Simulation summary

| compound | space group | functional | volume [Å³/atom] |
|---|---|---|---|
| CeAg2Ga | Fm-3m | HSE06 hybrid DFT | 22 |